Calculated properties

[GGA-PBEsol] Co3NiSi4 (space group R3), Au substituting for Ni, 1 in 4: lattice constant a = 6.264 angstrom, unit-cell edge length c = 7.729 angstrom, doped-site bond distance d_avg, averaged over the 13 nearest neighbours = 2.618 angstrom, relative change in volume per atom = 2.692 %
[r²SCAN] rammelsbergite (NiAs2) (space group Pnnm), (0 1 0) surface, 5.8 Å thick layer (remark: doubtful: it includes the strain energy of another functional's geometry): surface energy γ = 1.11 J m⁻²
[PET-MAD-S 1.6+D3(BJ) (machine-learned potential)] In2GaAs3 (space group Imm2): atomic volume = 26.1 Å^3/atom
[r²SCAN] ScGa3O6 (space group Cm), neutral Ga vacancy (site 1 of 3), 30-atom cell: M_tot per cell = 3 Bohr magnetons, highest spin moment of any atom = 0.740 Bohr magnetons
[GGA-PBE] CuAl2-type CrSb2 (1 0 1) surface, 4.3 Å thick layer: average nearest-neighbor distance ⟨dNN⟩ = 2.919 angstrom, z_max − z_min of the slab's atomic positions = 2.846 angstrom, shortest interatomic distance = 2.846 angstrom
[MACE-MPA-0 (machine-learned potential)] InGaNSb (space group R3m): atomic volume = 22.2 Å^3/atom
[GGA-PBE] Ta2Nb2C3 (11-20) surface (space group R3m), 4.7 Å thick layer: work function φ = 3.90 eV
[GGA-PBE] HfVSe4 (space group P2/m), free-standing 2D crystal, 1-layer-thick film: density of states N(E) averaged over approximately EF ± 0.2 eV = 0.430 states/eV per atom, spin polarisation of the electronic states near the Fermi level = 77.02 %, highest spin moment of any atom = 1.198 Bohr magnetons
[MACE-MPA-0 (machine-learned potential)] Cd3Se2S (space group Cmc21): atomic volume = 28.9 Å^3/atom
[rVV10] NbWTe4 (space group Cm): lattice constant a = 14.10 angstrom, lattice constant b = 3.682 angstrom, unit-cell edge length c = 6.355 angstrom, D_calc = 8.018 g cm⁻³, average nearest-neighbor distance ⟨dNN⟩ = 2.779 angstrom, angle between the a and c axes of the conventional cell = 98.81 deg
[GGA-PBE] Ga2PSb (11-20) surface (space group R3m), 8.3 Å thick layer: electron affinity = 3.93 eV
[GGA-PBE] CuGaSSe (space group P3m1), (11-20) surface, 3.9 Å film: VBM depth below vacuum = 5.35 eV
[r²SCAN] zinc-blende AlSb (1 1 0) surface, 8.8 Å thick layer: electron affinity = 4.09 eV [lab value: electron affinity = 3.65 eV (single crystal, (110) face, photoelectric threshold minus gap)]
[r²SCAN] MnPdGe (10-10) surface (space group P-62m), 16.3 Å thick layer (remark: doubtful: it includes the strain energy of another functional's geometry): surface energy γ = 1.31 J m⁻²
[LDA+U] NiO8Cl2 (space group R-3): magnetic moment per atom = 0.18 μB/atom
[GGA-PBEsol] body-centered cubic Sr (0 0 1) surface, 16.3 Å thick layer: work function φ = 2.52 eV [lab value: Sr (Fm-3m): work function = 2.7 eV (photoelectric)]
[GGA-PBE] InGa2AlO6 (space group R3), Sn_Ga defect (site 2 of 2), sublattice concentration 1/8: lattice constant a = 5.179 angstrom, unit-cell edge length c = 13.92 angstrom, doped-site bond distance d_avg, averaged over the 6 nearest neighbours = 2.117 angstrom, relative change in volume per atom = 3.131 %
[LDA] CSi5 (space group C2/m), P_C defect, sublattice concentration 1/6 (remark: doubtful: it includes the strain energy of another functional's geometry): substitution energy E_sub = -1.25 eV
[GGA-PBE] kesterite Cu2ZnGeSe4, Mn_Cu defect (site 1 of 2), 10% Mn doping (remark: doubtful: the moment doesn't fit the electron count, so bands are partly filled on this k-mesh): M_tot per cell = 4.266 Bohr magnetons, highest spin moment of any atom = 4.309 Bohr magnetons
[r²SCAN+D3(BJ)] PdTa2S3Se3 (space group Cm), V_Ta^{×} defect (next to 4 S and 3 Se), 27-atom host supercell, chemical potentials taken from the elemental phases: E_f = 6.37 eV
[r²SCAN] Ti2S3Se (space group P3m1), V_S^{×} defect (site 3 of 3), 24-atom host supercell, chemical potentials taken from the elemental phases (remark: doubtful: it includes the strain energy of another functional's geometry): E_f = 2.88 eV
[GGA-PBE] BaZrO3 (space group P4/mmm), (001) biaxial strain, ε∥ = +1.5%: lattice constant a = 4.300 angstrom, unit-cell edge length c = 4.196 angstrom
[MACE-MPA-0 (machine-learned potential)] chalcopyrite CuTlSe2 (1 1 0) surface, 6.2 Å thick layer: surface energy γ = 0.31 J m⁻²
[GGA-PBEsol] PbHg2SeTe2 (space group Cm): atomic volume = 32.5 Å^3/atom